- amorphous indium gallium zinc oxide with an atomic ratio of In:Ga:Zn = 1:1:4, O atom (neighbours Zn at 2.01 Å (which has 4 O), Zn at 2.02 Å (4 O), Zn at 2.05 Å (4 O), Zn at 2.07 Å (4 O); 1.93 Å from the defect) at an O vacancy (charge +2; the missing O was bonded to 4 Zn; nearest metals Zn at 2.0 Å, Zn at 2.1 Å, Zn at 2.2 Å, Zn at 2.8 Å and Zn at 3.3 Å): r2SCAN with a full core hole (remark: such values missed their lab check; a learned potential made the glass) O K-edge onset energy relative to that of the same atom in the defect-free cell -0.18 eV, O K-edge XAS spectral centroid relative to that of the same atom in the absence of the defect 0.08 eV
- amorphous indium zinc oxide with an atomic In:Zn ratio of 1:3, O atom (of a hydroxyl; neighbours Zn at 2.16 Å (which has 4 O), In at 2.25 Å (5 O), Zn at 2.26 Å (5 O); H at 0.974 Å; 0.97 Å from the defect) at interstitial H (charge +1; as a hydroxyl; nearest metals Zn at 2.2 Å, Zn at 2.3 Å, In at 2.7 Å, In at 2.8 Å and Zn at 2.9 Å): r2SCAN with a full core hole (remark: such values missed their lab check; a learned potential made the glass) O K-edge onset energy relative to that of the same atom in the defect-free cell 1.76 eV, O K-edge XAS spectral centroid relative to that of the same atom in the absence of the defect 0.65 eV
- amorphous InGaZnO4, O atom (of a hydroxyl; neighbours Zn at 2.00 Å (which has 5 O), Zn at 2.07 Å (4 O), In at 2.16 Å (6 O); H at 0.994 Å; 0.99 Å from the defect) at interstitial H (charge +1; as a hydroxyl; nearest metals Zn at 2.3 Å, Zn at 2.4 Å, Zn at 2.5 Å, In at 2.5 Å and In at 2.7 Å): r2SCAN with half a core hole (remark: such values missed their lab check; a learned potential made the glass) O K-edge onset energy relative to that of the same atom in the defect-free cell 2.34 eV, O K-edge XAS spectral centroid relative to that of the same atom in the absence of the defect 1.58 eV
- amorphous indium gallium zinc oxide with an atomic ratio of In:Ga:Zn = 1:2:1, O atom (neighbours Ga at 1.84 Å (which has 4 O), Ga at 1.86 Å (4 O), Zn at 1.89 Å (4 O); 2.48 Å from the defect) at an O vacancy (charge +2; the missing O was bonded to 3 Ga; nearest metals Ga at 2.5 Å, Ga at 2.7 Å, Ga at 3.3 Å, Zn at 3.3 Å and Zn at 3.4 Å): LAK with a full core hole on r2SCAN geometries (remark: such values missed their lab check; a learned potential made the glass; includes a lasting rearrangement of the glass) O K-edge onset energy relative to that of the same atom in the defect-free cell 0.08 eV, O K-edge XAS spectral centroid relative to that of the same atom in the absence of the defect -0.29 eV
- amorphous In-Ga-Zn oxide (In:Ga:Zn = 3:1:1), O atom (of a hydroxyl; neighbours In at 2.12 Å (which has 7 O), In at 2.18 Å (6 O); H at 0.992 Å; 0.99 Å from the defect) at interstitial H (charge +1; as a hydroxyl; nearest metals In at 2.4 Å, In at 2.8 Å, Zn at 2.8 Å, In at 2.8 Å and In at 2.9 Å): r2SCAN with a full core hole (remark: such values missed their lab check; a learned potential made the glass) O K-edge onset energy relative to that of the same atom in the defect-free cell 1.83 eV, O K-edge XAS spectral centroid relative to that of the same atom in the absence of the defect 1.23 eV
- amorphous indium gallium zinc oxide with an atomic ratio of In:Ga:Zn = 3:1:2, O atom (neighbours Ga at 1.91 Å (which has 4 O), In at 2.14 Å (5 O), In at 2.14 Å (5 O); 2.58 Å from the defect) at an O vacancy (charge +2; the missing O was bonded to 3 In; nearest metals In at 2.1 Å, In at 2.2 Å, In at 2.6 Å, In at 2.7 Å and Zn at 3.6 Å): r2SCAN with a full core hole (remark: such values missed their lab check; a learned potential made the glass) O K-edge onset energy relative to that of the same atom in the defect-free cell -0.09 eV, O K-edge XAS spectral centroid relative to that of the same atom in the absence of the defect -0.16 eV
- amorphous In-Ga-Zn oxide (In:Ga:Zn = 1:3:6), O atom (neighbours Ga at 1.92 Å (which has 4 O), Zn at 1.99 Å (4 O), Zn at 2.01 Å (4 O), Zn at 2.07 Å (4 O); 2.55 Å from the defect) at an O vacancy (charge +2; the missing O was bonded to 4 Zn; nearest metals Zn at 2.2 Å, Zn at 2.3 Å, Zn at 2.5 Å, Zn at 2.6 Å and Zn at 2.7 Å): r2SCAN with a full core hole (remark: such values missed their lab check; a learned potential made the glass) O K-edge onset energy relative to that of the same atom in the defect-free cell -0.37 eV, O K-edge XAS spectral centroid relative to that of the same atom in the absence of the defect 0.07 eV
- amorphous indium gallium zinc oxide with an atomic ratio of In:Ga:Zn = 1:1:2, O atom (neighbours Zn at 1.88 Å (which has 3 O), Zn at 2.09 Å (4 O), In at 2.13 Å (5 O), In at 2.26 Å (6 O); 2.23 Å from the defect) at an O vacancy (charge +2; the missing O was bonded to 1 Ga and 2 Zn; nearest metals Zn at 1.9 Å, Zn at 2.1 Å, Ga at 2.6 Å, Ga at 3.1 Å and Zn at 3.2 Å): LAK with a full core hole on r2SCAN geometries (remark: such values missed their lab check; a learned potential made the glass) O K-edge onset energy relative to that of the same atom in the defect-free cell 0.08 eV, O K-edge XAS spectral centroid relative to that of the same atom in the absence of the defect -0.03 eV